Calculated properties

[MEAM (force field)] Fe1 Mn1 Ni6 [Cmmm, #65], +3% biaxial strain in the (001) plane: total energy per atom referenced to zero strain = 13.52 meV per atom, half-trace of the in-plane stress tensor (compression negative) = 6.211 GPa
[rigid-ion Morse (force field)] Ge1 Mn1 O3 [R3c, #161], -3.6% biaxial strain in the (0001) plane, other dimensions held (remark: doubtful): total energy per atom referenced to zero strain = 48.51 meV per atom, half-trace of the in-plane stress tensor (compression negative) = -23.64 GPa
[GFN1-xTB (tight binding)] InGa2N3 [P3m1], +1% biaxial strain in the (0001) plane: total energy per atom referenced to zero strain = 1.535 meV per atom, half-trace of the in-plane stress tensor (compression negative) = 1.705 GPa
[PET-MAD-S 1.6 (machine-learned potential)] InGa3Al2N6 [P3m1], +2% biaxial strain in the (11-20) plane: total energy per atom referenced to zero strain = 10.75 meV per atom, half-trace of the in-plane stress tensor (compression negative) = 7.254 GPa
[DFT-PBE] ZrPtS4, sheet, +0.8% uniaxial strain along a shortest lattice vector: total energy per atom referenced to zero strain = 0.565 meV per atom, uniaxial stress (tension positive) = 0.677 N/m
[DFT-PBEsol] As4 Ga8 N1 P3 [R3m, #160], -0.75% biaxial strain in the (0001) plane: total energy per atom referenced to zero strain = 1.300 meV per atom, half-trace of the in-plane stress tensor (compression negative) = -1.398 GPa
[DFT-PBE] Ba2 Hf1 O6 Pb1 [P4/mmm, #123], -1.2% uniaxial strain along [001]: total energy per atom referenced to zero strain = 1.607 meV per atom, applied uniaxial stress (σ > 0 for tension) = -2.711 GPa
[MACE-MPA-0 (machine-learned potential)] C1 Cr1 N1 Ti1 [Cm, #8], +2.4% biaxial strain in the (001) plane: total energy per atom referenced to zero strain = 12.04 meV per atom, half-trace of the in-plane stress tensor (compression negative) = 9.157 GPa
[DFT-PBE] Si5C3 [P-43m], -1.5% biaxial strain in the (001) plane: total energy per atom referenced to zero strain = 5.869 meV per atom, half-trace of the in-plane stress tensor (compression negative) = -4.740 GPa
[DFT-PBEsol] Cu3 Ge1 [P-6m2, #187], -1.5% biaxial strain in the (0001) plane (remark: doubtful): total energy per atom referenced to zero strain = 4.360 meV per atom
[MACE-MPA-0 (machine-learned potential)] Hf3Zr4Sn [Pmm2], +4.5% uniaxial strain along [001], other dimensions held: total energy per atom referenced to zero strain = 18.20 meV per atom, applied uniaxial stress (σ > 0 for tension) = 5.599 GPa
[Tersoff (force field)] ordered Si0.1Ge0.9 [Imm2, #44], -0.5% biaxial strain in the (100) plane: total energy per atom referenced to zero strain = 0.631 meV per atom, half-trace of the in-plane stress tensor (compression negative) = -0.916 GPa
[DFT-PBEsol] ordered Cd0.5Hg0.5S0.5Se0.5 [P3m1, #156], -0.8% uniaxial strain along [0001]: total energy per atom referenced to zero strain = 0.375 meV per atom, applied uniaxial stress (σ > 0 for tension) = -0.497 GPa
[rigid-ion Morse (force field)] GeSi3O8 [Cmmm], +2.4% biaxial strain in the (001) plane: total energy per atom referenced to zero strain = 11.89 meV per atom, half-trace of the in-plane stress tensor (compression negative) = 8.597 GPa
[MACE-MPA-0 (machine-learned potential)] 4H-SiC, +3% biaxial strain in the (0001) plane: total energy per atom referenced to zero strain = 32.76 meV per atom, half-trace of the in-plane stress tensor (compression negative) = 15.64 GPa
[r²SCAN+rVV10] rhombohedral graphite (C), -1% biaxial strain in the (0001) plane: total energy per atom referenced to zero strain = 7.409 meV per atom, half-trace of the in-plane stress tensor (compression negative) = -13.55 GPa
[PET-MAD-S 1.6 (machine-learned potential)] ordered Hg0.5Zn0.5S [P63mc, #186], +4.5% shear strain between [1-100] and [0001]: total energy per atom referenced to zero strain = 2.620 meV per atom, shearing stress = 0.806 GPa
[PET-MAD-S 1.6 (machine-learned potential)] Ni2GeSi [Pmc21], +1.5% biaxial strain in the (001) plane: total energy per atom referenced to zero strain = 2.799 meV per atom, half-trace of the in-plane stress tensor (compression negative) = 2.334 GPa
[SevenNet-l3i5 (machine-learned potential)] In1 Pt1 Ru1 Sb1 [Cm, #8], +1.2% biaxial strain in the (001) plane: total energy per atom referenced to zero strain = 2.341 meV per atom, half-trace of the in-plane stress tensor (compression negative) = 1.601 GPa
[DFT (LDA)] Sb2 Se1 Te2, sheet, +1.6% biaxial strain in its plane: total energy per atom referenced to zero strain = 3.943 meV per atom, mean normal membrane stress (tension positive) = 1.313 N/m
[rev-vdW-DF2] Sn2Ge2Se3Te [Pm], -1.5% biaxial strain in the (001) plane: total energy per atom referenced to zero strain = 3.324 meV per atom, half-trace of the in-plane stress tensor (compression negative) = -1.259 GPa
[SevenNet-l3i5 (machine-learned potential)] Au1 Ni1 [C2/m, #12], -2% biaxial strain in the (100) plane: total energy per atom referenced to zero strain = 9.966 meV per atom, half-trace of the in-plane stress tensor (compression negative) = -5.652 GPa
[DFT-PBEsol] Cd1 Pb1 S4 Sn2 [C2/m, #12], -2.25% biaxial strain in the (100) plane: total energy per atom referenced to zero strain = 5.975 meV per atom, half-trace of the in-plane stress tensor (compression negative) = -1.780 GPa
[PET-OMAD-S (machine-learned potential)] Cu3 Ni2 [I4/mmm, #139], +3% uniaxial strain along [110]: total energy per atom referenced to zero strain = 2.895 meV per atom, applied uniaxial stress (σ > 0 for tension) = 3.023 GPa
[EAM (force field)] Co1 Fe9 Pd2 [P4/mmm, #123], +1.5% biaxial strain in the (001) plane, other dimensions held: total energy per atom referenced to zero strain = 6.384 meV per atom, half-trace of the in-plane stress tensor (compression negative) = 5.461 GPa
[DFT-PBE] Al1 Co4 Cu1 Se8 [F-43m, #216], -1.5% uniaxial strain along [111], other dimensions held: total energy per atom referenced to zero strain = 2.063 meV per atom, applied uniaxial stress (σ > 0 for tension) = -2.357 GPa
[SevenNet-l3i5 (machine-learned potential)] Cu2 O4 Si1 [I41/amd, #141], +1.6% biaxial strain in the (001) plane: total energy per atom referenced to zero strain = 4.583 meV per atom, half-trace of the in-plane stress tensor (compression negative) = 4.280 GPa
[DFT-PBE] ordered MoS0.5Se1.5, sheet, +4% uniaxial strain along a shortest lattice vector, other dimensions held: total energy per atom referenced to zero strain = 15.38 meV per atom, uniaxial stress (tension positive) = 3.907 N/m
[PET-OMat-S (machine-learned potential)] CoCu [P3m1], -1% biaxial strain in the (0001) plane: total energy per atom referenced to zero strain = 2.759 meV per atom, half-trace of the in-plane stress tensor (compression negative) = -4.007 GPa
[PBE+D3(BJ)] Mg2SnGeO6 [R3], +2% biaxial strain in the (11-20) plane: total energy per atom referenced to zero strain = 7.540 meV per atom, half-trace of the in-plane stress tensor (compression negative) = 5.466 GPa
[GFN1-xTB (tight binding)] In6 P5 Sb1 [Cm, #8], +0.5% uniaxial strain along [100]: total energy per atom referenced to zero strain = 0.098 meV per atom, applied uniaxial stress (σ > 0 for tension) = 0.226 GPa
[DFT (LDA)] Cl1 Cs1 [Pm-3m, #221], -4.5% biaxial strain in the (110) plane: total energy per atom referenced to zero strain = 24.98 meV per atom, half-trace of the in-plane stress tensor (compression negative) = -3.136 GPa